DFT results

When an O atom (bonded to 3 In and 1 Ga; 3.24 Å from the defect) at interstitial H (charge +1; as a hydroxyl; nearest metals In at 2.5 Å, In at 2.5 Å, In at 2.7 Å, Ga at 2.7 Å and Ga at 2.7 Å) in a-InGaO (In:Ga = 1:2) is calculated with r2SCAN (remark: not checked against measurements; a learned potential made the glass; without the cell's charged background, about 0.2 eV higher per unit of positive charge; with the core hole its sign may differ), the initial-state chemical shift of the O 1s binding energy from its mean in the defect-free film is 0.39 eV and the initial-state O 1s core-level binding energy shift relative to the same atom in the defect-free structure is 0.09 eV.
We ran r2SCAN on tantalum-doped rutile GeO2 (P42/mnm), 6.25% Ge-site substitution, 2.2×10²¹ cm⁻³ (periodic array of neutral dopants, at the undoped r2SCAN lattice, no spin-orbit coupling) (remark: not checked against measurements; dopant states pin the Fermi level, so the carrier count is an estimate) and found that its magnetic moment per dopant atom is 0.92 Bohr magnetons, its local magnetic moment of Ta is 0.64 Bohr magnetons and its contribution of Ta's neighbours to the magnetic moment is -0.05 Bohr magnetons.
We ran ωB97X-D3(BJ) on the reactant complex of the gas-phase protolysis AlH(CH3)2 + CH3C(O)OH → AlH(CH3C(O)O)(CH3) + CH4 (singlet) and found that its relative entropy at 298 K and 1 bar (vs. separated reactants) is -172.5 J/(mol K) and its Hirshfeld charge of the first reactant fragment is -0.24 e.
We ran one-shot HSE06 on r²SCAN+rVV10 orbitals and geometries on a substrate-free HfO2 film with a thickness of 6 cation layers, cut parallel to the (010) plane of the polar Pca21 crystal (polar axis c, 2×1 cell, bare, doped with 1 La for Hf and 1 interstitial H per 53 Å² cell, dopants in the middle layers) (remark: not checked against measurements; the k-mesh can miss a band edge) and found that its vacuum level minus VBM at the face whose vacuum level was higher before doping is 8.25 eV, its ionization energy of the face with the lower pre-doping vacuum level is 8.93 eV, its electron affinity on the side that had the higher vacuum level in the undoped film is 3.33 eV, its EA, face with the lower undoped vacuum level is 4.02 eV and its calculated bandgap (counting any surface states) is 4.91 eV.
When a Ga atom (bonded to 4 O; 2.55 Å from the defect) at interstitial H (charge -1; as a hydroxyl; nearest metals Ga at 2.5 Å, In at 2.6 Å, In at 2.6 Å, Ga at 2.6 Å and In at 3.1 Å) in amorphous 3:1:1 indium-gallium-zinc oxide is calculated with HSE06 on r²SCAN geometries (remark: such values missed their lab check; a learned potential made the glass; metals trap two of the electrons, and in HSE06 such forms are almost never as stable as charge +1; the sign means little, as η is near 1), the gallium-71 quadrupolar coupling C_Q is -14.6 MHz.
When a nitrogen-for-oxygen substitution paired with a lanthanum-for-hafnium substitution (NO–LaHf) in ferroelectric orthorhombic hafnium oxide (in its lowest form at each charge) is calculated with HSE06 (remark: the supercell may bias an open shell's anisotropy; its two charges lie on unlike sites or axes; a charge isn't stable at this strain; not checked against measurements), the (+1/0) charge transition level above the VBM at -2% biaxial strain in the (001) plane is 1.776 eV.
We ran PBEsol ΔSCF on HSE06 geometries on a Zn atom (bonded to 2 O at 1.96 to 2.06 Å and 1 Hf at 3.06 Å; 1.5 Å from the defect's centre; 1.0 Å into the amorphous In3GaZn2O8 from the interface) at an O vacancy (charge 0; 0.1 Å into the amorphous HfO2 from the interface) in a stack of amorphous In3GaZn2O8 with an amorphous HfO2 overlayer (remark: atoms' shifts narrowly missed their lab check; one small model of the interface) and found that its Zn 2p binding energy shift relative to the average inside the defect-free amorphous In3GaZn2O8 is -0.45 eV, its Zn 2p core-level shift in the initial-state approximation, relative to the average for atoms inside the amorphous In3GaZn2O8 in the absence of the defect is 0.33 eV and its final-state shift ΔEFS(Zn 2p) vs. the mean line inside a-In3GaZn2O8 without the defect is -0.78 eV.
We ran harmonic transition-state theory on rev-vdW-DF2 on the reaction Si2Cl6* → 2 SiCl3* on Co/Si-terminated CoSi(100) precovered with 0.6 iPr-dad per nm² (1.56 nm² cell, iPr-dad: 1,4-diisopropyl-1,4-diazabutadiene) (remark: this method missed its lab check on clean surfaces' barriers; the saddle is mainly another motion than the bond's breaking; may be too fast, as any rise to the separated fragments isn't counted; further bonds break past the saddle) and found that its log10 of the reactive sticking probability at 300 °C, assuming no blocking by the layer is 0.0.
We ran DD-r²SCAN on a strontium-for-hafnium substitution (SrHf) in HZO (HfZrO4) (Pc, No. 7) (net spin 2 μB at charge +2 and 1 μB at charge +1) (remark: the same atoms are lower as another defect; the host itself traps this carrier about as well) and found that its (2+/+) level relative to the valence band maximum is 0.96 eV and its (2+/+) level's depth below the conduction band minimum is 5.37 eV.
We ran LC-ωPBE-D3(BJ)/SMD//B3LYP-D4 on the reaction of water with Ge(OH)3-OSiH3 (SiGe oxide cluster model) that breaks the Ge–O bond in aqueous solution (6 further explicit waters, in pure water, associative path) (remark: this method missed its lab check; the change with temperature is unreliable) and found that its log10 k (Eyring, per bond, k in s⁻¹, 80 °C, pure water) is 4.1 and its log10 k (Eyring, per bond, k in s⁻¹, 160 °C, pure water) is 3.6.
When the oxidation of the Si–C bond in Si(OH)2F-CH3 (a cluster model of a low-k organosilicate dielectric) by aqueous H2SO5 (3 further explicit waters, etchant at 1 mol/L, its parts already together, multistep oxidation) is calculated with ωB97M-V/C-PCM//B3LYP-D4 (remark: this method missed its lab check; in ωB97M-V/SMD it lies below a neighboring minimum, so is no barrier from that side), the G_rel of the 1st TS (Si–O formation with 2-fold H transfer, 25 °C, separated reactants as reference) is 59.5 kJ mol⁻¹.
We ran PBEsol on r²SCAN geometries on iron interstitial migration in molybdenum disilicide (MoSi2) (I4/mmm, No. 139) (remark: not checked against measurements; may not be converged with the cell's size) and found that its highest saddle-point energy along the Fe diffusion path relative to bulk Fe is 5.93 eV.
When interstitial Mn in diamond-cubic Ge (Fd-3m) (at the measured lattice, charge +2, spin 5/2, about Td symmetry, nucleus: Ge with 4 Ge at 2.44 to 2.45 Å, 5.02 Å from the atom with the most spin, mean of 4 alike) is calculated with HSE06, the integrated spin magnetization in the atom's Voronoi volume is 0.015 electrons, the atomic s spin population ρs (PAW sphere) is 0.002 electrons, the p-projected spin magnetization within the atom's PAW sphere is 0.007 electrons and the d-projected spin magnetization within the atom's PAW sphere is 0.001 electrons.
We ran r²SCAN+rVV10 on Pd on Al's site in AlSb (F-43m) (remark: this charge state isn't settled) and found that its Bader charge of the Pd atom in charge state +1 is -0.38 e and its Bader charge of the Pd atom in charge state -1 is -0.46 e.
We ran HSE06 on an O vacancy holding one H in amorphous In-Si oxide (In:Si = 14:1) (mean over 4 sites with 4 In around the site) (remark: a learned potential made the glass; not checked against measurements; the RPA puts such levels lower in energy; some of its traps are shallow in r2SCAN, and may ionise in a larger cell; leaves out sites that trap nothing; at some sites another trap is over 1 eV lower) and found that its E_CBM − ε(+1/-1), with any energy-lowering hop made in each charge state is -1.47 eV.
We ran harmonic transition-state theory on rev-vdW-DF2 on the reaction Ta(NH3)Cp(CO)3* → Ta(NH3)Cp(CO)2* + CO* on N-terminated ε-TaN(10-11) (remark: this method missed its lab check on barriers; the barrier may be too low, as DFT didn't follow the whole path) and found that its log10 kf(200 °C) in s⁻¹ is 8.1, its log10 kf(300 °C) in s⁻¹ is 8.9 and its log10 kf(400 °C) in s⁻¹ is 9.4.
We ran ωB97X-D3(BJ) on gaseous Rh(CH2CHCH2)(SiH2Cl)Cl(CO) and found that its permanent dipole moment is 3.86 D.
We ran rev-vdW-DF2 on a 5-monolayer-thick MoS2 film stacked AbA/BcB/AbA/BaB/AcA from bottom to top (sites lettered from the bottom, anions in capitals) (remark: not checked against measurements; this method probably binds layers somewhat too strongly) and found that its areal binding energy per interlayer interface is 22.68 meV/Å^2.
We ran r2SCAN on an O atom (bonded to 1 Ga and 2 Zn; 3.65 Å from the defect) at interstitial H (charge -1; as a hydroxyl; nearest metals Zn at 2.5 Å, Ga at 2.6 Å, Ga at 2.6 Å, Zn at 2.7 Å and Zn at 2.9 Å) in a-GaZnO (Ga:Zn = 1:1) (remark: not checked against measurements; a learned potential made the glass; metals trap two of the electrons; without the cell's charged background, about 0.2 eV higher per unit of positive charge; with the core hole its sign may differ) and found that its initial-state chemical shift of the O 1s binding energy from its mean in the defect-free film is -0.21 eV and its initial-state O 1s core-level binding energy shift relative to the same atom in the defect-free structure is 0.03 eV.
We ran HSE06 on Ca on Al's site next to interstitial Cu in alpha-Al2O3 (R-3c) (charge -1, spin 1/2, about C3 symmetry, nucleus: Cu with 6 O at 2.10 to 2.24 Å and 1 Al at 2.14 Å, part of the defect, 2.14 Å from the atom with the most spin) (remark: transition-metal guests' couplings missed their lab check; this charge is never the stable one; the orbital term is left out, and may be large) and found that its dipolar ⁶³Cu hyperfine coupling A_dip (A∥ = A_iso + 2A_dip) is 84.9 MHz.
We ran HSE06-D3(BJ) on r²SCAN+rVV10 geometries on one Se atom on free-standing monolayer h-BN with a six-atom hole (one ring) (where it lands) and found that its calculated band gap at Γ for a periodic sheet of 66 atoms is 3.22 eV.
We ran PBEsol on one silver atom adsorbed on a 1T-phase SnS2 monolayer (remark: the same calculation in r2SCAN+rVV10 missed its lab check on metal adatoms) and found that its adatom adsorption energy, E_ads = E(slab+atom) − E(slab) − E(atom) is -1.939 eV.
When a lead-for-gallium substitution (PbGa) in luzonite-type AlAs4Ga3 (an ordered alloy) is calculated with r²SCAN with HSE06 band edges (remark: spin-orbit coupling matters here, and is left out; this method missed its lab check), the (+/0) level relative to the valence band maximum is 1.23 eV and the (+/0) level's depth below the conduction band minimum is 0.44 eV.
We ran HSE06 on r²SCAN+rVV10 geometries on layered hexagonal (held flat) AlN with C on 2.08% of the anion sites and O on 2.08% of the anion sites (stress-free, Al48CN46O cell) (remark: not checked against measurements) and found that its valence band offset relative to the wurtzite phase (anion-aligned) is 0.79 eV and its LUMO level relative to the wurtzite phase's LUMO, aligned at the anions is 0.33 eV.